Calculated properties

Calculations on a diamond-cubic germanium(311) slab (Fd-3m) (H-terminated 8.7 Å slab) with HSE06 yield an ionization energy of 5.21 eV.